Computed values

Calculations on a Ga atom (with a share of the trapped electrons; neighbours O at 1.85, 1.91 and 1.93 Å; nearest metal In at 2.60 Å; 2.54 Å from the defect) at interstitial H (charge -1; as a hydroxyl; nearest metals Ga at 2.5 Å, In at 2.6 Å, In at 2.8 Å, In at 2.8 Å and In at 3.1 Å) in amorphous InGaZnO4 of low density (5.24 g/cm³) with LAK on r2SCAN geometries (remark: such values missed their lab check; a learned potential made the glass; metals trap two of the electrons, and in HSE06 such forms are almost never as stable as charge +1) yield a ⁷¹Ga NMR quadrupolar coupling parameter C_Q of -28.0 MHz and a ηQ of 0.47.
Calculations on a surface Zr atom (bonded to 6 O, and to B of the adsorbate; 1.5 Å below the adsorbate-free surface's top heavy atom) beside reacted B2H6 (rearranged) on monoclinic ZrO2(-111) hydroxylated to 4.5 bridged OH groups/nm² (at a coverage of 0.75/nm²) with HSE06 ΔSCF on r2SCAN+rVV10 geometries (remark: its lab check passed, but had no case like this; other products may be lower; less sure for a transition metal in a compound) yield a Zr 3d5/2 CLS relative to the substrate component of 0.30 eV.
With PBE0-D3(BJ)/SMD//B3LYP-D4, we obtain for the aqueous reaction in which F⁻ breaks the Ge-Ge bond of the Ge model cluster GeH(GeH3)2-GeH3 (extra explicit H2O: 3, etchant: 1 mol/L, pathway: direct, no adduct) (remark: this method missed its lab check; the change with temperature is unreliable; ωB97M-V's barriers for Ge and SiGe are far above those from measured etch rates) a decadic logarithm of the Eyring–Polanyi rate per bond in s⁻¹ at 80 °C with etchant at 1 mol dm⁻³ of -13.1.
Calculations on the gas-phase reaction Al(CH3CH(CH2)CH3)2(hfac) → Al(CF2C(O)CHC(CF3)O)(CH3CH(CH2)CH3) + CH3CH(CH2F)CH3 (hfac: hexafluoroacetylacetonate) with ωB97M(2)//PBE0-D3(BJ) (remark: not checked against measurements) yield an enthalpy change for the reaction at 298 K of 112.6 kJ/mol.
Calculations on W at the Σ7(321)[-111] symmetric tilt GB in bcc Mo (taking the place of molybdenum atoms, 2.69 solute atoms per square nanometre) with r2SCAN + Landauer transport (remark: this method missed its lab check on pure metals' clean boundaries; the solute hardly binds there; the solute's site lies off the boundary plane; may not be converged) yield a solute-induced increase in specific grain boundary resistance of 0.023 fΩ m², a resistance-area product of 0.790 fΩ m², a mean electron reflection probability of 48.4 % and a Landauer conductance per unit area of 0.6134 ×10¹⁵ S/m².
With harmonic transition-state theory on optB88-vdW//rev-vdW-DF2, we obtain for the step Ta(CH3)2* + H* → Ta(CH3)* + CH4* on Al3Ta(110) with Al termination (remark: the same calculation in rev-vdW-DF2 missed its lab check on barriers; a lower minimum lies just before the saddle) a lg(kf/s⁻¹) at 200 °C, site-normalised, unit coverages of 3.4, a lg(kf/s⁻¹) at 300 °C, site-normalised, unit coverages of 5.0 and a lg(kf/s⁻¹) at 400 °C, site-normalised, unit coverages of 6.1.
Calculations on a C atom (bonded to 3 H and C; one of 6 alike) of intact adsorbed SiH2(NHtBu)2 on clean α-Al2O3(0001) surface (at a coverage of 0.73/nm²) with r2SCAN ΔSCF on r2SCAN+rVV10 geometries (remark: its lab check passed, but had no case like this; partly dissociated, with a bond stretched by over 18%; a bond of the surface opens) yield a C 1s BE (vs. E_vac of the adsorbate-free surface, one-point calibration to experiment) of 289.72 eV.
Calculations on the unimolecular decomposition of SiHFCl(g) to SiHCl(g) and F(g) with B2GP-PLYP-D3(BJ)//ωB97X-D3(BJ) (remark: not checked against measurements) yield a bond dissociation energy (BDE) at 0 K of 5.15 eV.
Calculations on an isolated pair of neutral Sn and La atoms (lowest electronic state found) with scalar-relativistic r2SCAN yield an energy separation of the two lowest-lying electronic configurations found at an internuclear distance of 2.6 Å of 0.20 eV.
Calculations on the gas-phase reaction SiHBr3 → SiHBr2 + Br with PBE0-D3(BJ) yield a d_reactant(Si-Br), leaving ligand of 2.196 Å, a Σ(Wiberg-Mayer bond orders) to the leaving ligand of 0.95, a relaxed bond force constant k_relaxed for the bond that dissociates of 239 N/m, a q_Bader(leaving ligand) in the reactant of -0.68 e and an electronic dissociation energy to unrelaxed fragments of 387 kJ/mol.
With r2SCAN (VASP), we obtain for platinum replacing silver at the intrinsic stacking fault on the (111) plane in Ag in Fm-3m a defect relaxation volume away from the fault, in the bulk-like region of -2.8 Å³.
With ωB97M-V//r2SCAN+rVV10, we obtain for the reaction SbCl3(g) → SbCl2* + Cl* (dissociative adsorption) at two neighbouring rebonded atoms at a step's foot (bare Si and bare Si) on otherwise H-terminated Si(001)-(2×1) with rebonded SB steps (surface cell area 4.73 nm²) (remark: not checked against measurements) an energy of the product relative to the separated reactants of -3.59 eV.
With TASK on r2SCAN geometries, we obtain for 4H-SiC (P63mc) with Ga on 2.78% of the Si sites (1.3×10²¹ cm⁻³) (periodic array of neutral dopants, site beside 4 C (hexagonal), at the undoped r2SCAN lattice, site symmetry 3m, no spin-orbit coupling) (remark: not checked against measurements; another form is close in energy, and other methods may prefer it; the mass is rough, as the band is strongly mixed) a v_doped/v_undoped (band velocity at the Fermi surface, supercell folding corrected) of 0.94.
With ωB97M-V//ωB97X-D3(BJ), we obtain for gaseous ZnCl2(OMe2) (name: dichloro(dimethyl ether)zinc) (remark: not checked against measurements) a VIE of 10.78 eV, an adiabatic ionization energy (AIE) of 10.09 eV, an adiabatic electron affinity EA_ad (anion fragments into a weakly bound complex) of 0.63 eV and a vertical detachment energy of the anion (weakly bound fragments) of 2.57 eV.
With PBE0-D3(BJ)//ωB97X-D3(BJ), we obtain for gaseous ReO (name: rhenium monoxide) (remark: a ground state's spin is unsure; lacks the spin-orbit correction) a VIE of 8.24 eV.
Calculations on the reaction Rh(Me-amd)(CO)2(g) + 2 SiH2I2(g) → RhSi(s) + SiI4(g) + CH3CHNCH3(g) + HCN(g) + 2 CO(g) + 5/2 H2(g) (Me-amd: N,N'-dimethylacetamidinate) with rev-vdW-DF2 (remark: this method missed its lab check, putting depositions too far uphill) yield a reaction energy (electronic) of 1.22 eV, a reaction free energy at 200 °C with each gas at 1 bar of -1.85 eV, a reaction free energy at 300 °C with each gas at 1 bar of -2.40 eV and a reaction free energy at 400 °C with each gas at 1 bar of -2.95 eV.